Computed values

Compound & Symmetry & Method & Electron effective mass m* [m₀] \\
\hline
In$_2$TeSe$_4$ & I4/m & r2SCAN+rVV10 & 0.24 \\